Compound; Case; Theory; Remark; E_ads of the reactant (negative if bound) [eV]; Reaction energy ΔE_r (product relative to isolated reactants) [eV]
Si(110) with a single hydrogen atom chemisorbed on each first-layer silicon atom; "etch step Cl2(g) → Cl (on a further H) + Cl (on the site's own Si and its neighbour Si), with the surface's Si-Si (the named bond) and Si-H parted, which frees HCl (the first reaction of Cl2 near the Si-Si chain bond of (*Si)(*SiH)SiCl2; once the site has reacted with 1 HCl), cell area 1.25 nm²"; r2SCAN+rVV10; not checked against measurements; -0.26; -0.74